nickel(II) hexafluoroantimonate (P-1, #2)
functional: r2SCAN+U+rVV10
B/G: 1.41
vl: 3.56 km/s
shear-wave speed cs: 2.15 km/s
mean sound velocity vm: 2.37 km/s
Debye temperature TD: 304 K
minimum lattice thermal conductivity κ_min: 0.81 W/m-K

Sc4MgCu (P4/mmm)
functional: DFT-r2SCAN
remark: metallic, and in good metals electrons carry most of the heat
B/G: 1.69
vl: 5.63 km/s
shear-wave speed cs: 3.24 km/s
mean sound velocity vm: 3.59 km/s
Debye temperature TD: 383 K
minimum lattice thermal conductivity κ_min: 0.86 W/m-K

LaMnIrSi2 (I-4m2)
functional: DFT-r2SCAN
remark: metallic, and in good metals electrons carry most of the heat
B/G: 1.53
vl: 5.38 km/s
shear-wave speed cs: 3.18 km/s
mean sound velocity vm: 3.52 km/s
Debye temperature TD: 402 K
minimum lattice thermal conductivity κ_min: 0.96 W/m-K

ZrFeAs2 (P4/nmm, #129)
functional: DFT-r2SCAN
remark: metallic, and in good metals electrons carry most of the heat
B/G: 2.23
vl: 5.22 km/s
shear-wave speed cs: 2.77 km/s
mean sound velocity vm: 3.09 km/s
Debye temperature TD: 359 K
minimum lattice thermal conductivity κ_min: 0.91 W/m-K